DFT results

According to PBEsol, Nb3CN2 in P21 has a near-Fermi-level density of states (DOS, window half-width ≈ 0.4 eV) of 0.343 states/eV per atom.
According to PBEsol, rhombohedral Sc8GaB18 in R-3m, no. 166 (far pair) has a near-Fermi-level density of states (DOS, window half-width ≈ 0.4 eV) of 0.271 states/eV per atom and a pair binding energy (negative = bound) of 0.184 eV.
At the r2SCAN level, a Ta-for-Sc substitution (TaSc) (15-fold site) in hexagonal Sc2Ni12P7 in P-6, no. 174 (1 in 4) shows a near-Fermi-level density of states (DOS, window half-width ≈ 0.4 eV) of 0.487 states/eV per atom.
At the LDA level, an As-for-Se substitution (AsSe) in tetragonal ordered Cd0.25Hg0.75Se in I-42m, no. 121 (1 in 16) shows a calculated energy separation between the highest filled and lowest empty states of 0.000 eV.
At the HSE06 level, the (110) surface of cubic AuSb in Fm-3m, no. 225 (10.0 Å film) shows a calculated Eg of 0.00 eV.
According to SOGGA, the (11-20) surface of KPtF6 in R-3m (3.8 Å film) (remark: doubtful: it includes the strain energy of another functional's geometry) has a γ_surf of 0.08 J m⁻².
According to r²SCAN+SOC, a neutral Ta vacancy in Ta2NbIr in P42/mmc (32-atom cell, from the pure elements) (remark: doubtful: it includes the strain energy of another functional's geometry) has a formation energy E_f of 3.51 eV.
At the mBEEF level, a Sb-for-Ta substitution (SbTa) in hexagonal Ta2NbN3 in P63/mmc, no. 194 (1 in 16) (remark: doubtful: it includes the strain energy of another functional's geometry) shows a substitutional energy of 5.72 eV.
According to r²SCAN+SOC, orthorhombic InSn in Pmmn, no. 59 (remark: doubtful: it relaxed to a cell whose proportions differ from the given one's by over 8%) has a near-Fermi-level density of states (DOS, window half-width ≈ 0.2 eV) of 0.475 states/eV per atom and a ⟨vF⟩ of 10.47 10⁵ m/s.
At the GFN1-xTB (tight binding) level, CSi2Ge in Pmn21 shows a V/N of 16.6 Å³ per atom.
At the TM level, a Sn-for-Al substitution (SnAl) (site 2 of 3) in hexagonal MoAl5 in P6322, no. 182 (1 in 30) shows a near-Fermi-level density of states (DOS, window half-width ≈ 0.4 eV) of 0.203 states/eV per atom.
At the PBEsol level, the (010) surface of monoclinic Au3InSbBi in P21/m, no. 11 (8.2 Å film) shows a calculated Eg of 0.00 eV.
At the r²SCAN+rVV10 level, monoclinic Tl2ReBr6 in C2/m, no. 12 (remark: not the ground state) shows a largest on-site spin moment of 2.136 μB.
According to r2SCAN, the (100) surface of tetragonal SrAu2Al2 in I4/mmm, no. 139 (6.5 Å film) has a mean NN distance of 2.696 angstrom, a film thickness (nucleus to nucleus) of 4.190 angstrom and a minimum interatomic distance of 2.528 angstrom.
According to PET-OMat-S (machine-learned potential), trigonal BaZrPd2Sb2 in P-3m1, no. 164 has a ΔEf of -0.88 eV/atom.
At the r2SCAN level, Ti2PtGe2 in P4/mbm shows a V/N of 15.7 Å³ per atom.
According to WC, the (100) surface of tetragonal SnGe4Si in I-4m2, no. 119 (4.1 Å film, hydrogen-capped) has a calculated smallest direct gap of 1.500 eV.
According to PBEsol, a neutral Ni-on-In antisite in YNi2In in P63/mmc (32-atom cell) has a near-Fermi-level density of states (DOS, window half-width ≈ 0.4 eV) of 0.707 states/eV per atom.
At the SevenNet-0 (machine-learned potential) level, tetragonal Hf2Ni2Ga in P4/mbm, no. 127 shows a Hill shear modulus of 26.52 GPa, a polycrystalline Young's modulus (Hill) of 75.27 GPa, a c11 of 179.6 GPa, a c12 of 126.3 GPa, a c13 of 151.4 GPa and a c33 of 202.4 GPa.
According to HISS, a (110)-cut slab of CdSiSb2 (about 9 Å thick (on the ordered crystal's own axes), with As for the outermost Sb) has a calculated Eg of 1.09 eV.
At the r2SCAN level, Si substituting for Ge (site 5 of 6) in GeS2 in Pc (1 in 12) (remark: doubtful: it includes the strain energy of another functional's geometry) shows a substitutional energy of -1.02 eV.
At the r2SCAN level, the (100) surface of tetragonal Ag2HgGeSe4 in I-42m, no. 121 (8.8 Å film) shows a γ_surf of 0.44 J m⁻².
At the HSE06 level, a Co-for-Hf substitution (CoHf) in cotunnite HfO2 in Pnma, no. 62 (25% Co) shows a net magnetic moment of the simulation cell (spin only) of 1 μB and a largest on-site spin moment of 1.343 μB.
At the r2SCAN level, hexagonal W6Co3NiAl6 in P-6, no. 174 shows a ΔEf of 0.08 eV/atom.
According to PBEsol, Y2Cr2CSi2 in C2/m has a near-Fermi-level density of states (DOS, window half-width ≈ 0.2 eV) of 0.405 states/eV per atom, a Hill shear modulus of 84.40 GPa, a polycrystalline Young's modulus (Hill) of 211.8 GPa, a VRH Poisson's ratio of 0.255, an isotropic aggregate VP of 6.926 km s⁻¹ and a speed of sound (shear waves, polycrystal) of 3.972 km s⁻¹.
According to LDA, Bi substituting for Ti in K2HTiF7 in P21/m (1 in 4) (remark: doubtful: it includes the strain energy of another functional's geometry) has a substitutional energy of 8.69 eV.
At the PBEsol level, rhombohedral K2InTiCl6 in R-3, no. 148 shows a near-Fermi-level density of states (DOS, window half-width ≈ 0.4 eV) of 0.407 states/eV per atom, a spin polarization ratio near the Fermi energy of 96.72 %, a Hill shear modulus of 4.88 GPa, a polycrystalline Young's modulus (Hill) of 13.45 GPa, a c11 of 33.64 GPa and a c12 of 19.99 GPa.
According to r2SCAN, a neutral Al self-interstitial (Al_i) in orthorhombic Al4NPAs2 in Pmm2, no. 25 (32-atom cell, from the pure elements) has a formation energy E_f of 1.88 eV.
According to optB88-vdW, rhombohedral Ca2LaAg2Al7 in R-3m, no. 166 has a near-Fermi-level density of states (DOS, window half-width ≈ 0.4 eV) of 0.415 states/eV per atom.
At the HSE06 level, the (100) surface of tetragonal SrCuGa2Al in I-4m2, no. 119 (6.3 Å film) shows a calculated Eg of 0.00 eV.
According to r²SCAN+rVV10+SOC, the (100) surface of IrBiS in Pca21 (9.2 Å film) (remark: doubtful: it includes the strain energy of another functional's geometry) has a γ_surf of 1.20 J m⁻².
According to MS0, orthorhombic TaPt in Pmma, no. 51 has a near-Fermi-level density of states (DOS, window half-width ≈ 0.4 eV) of 0.715 states/eV per atom.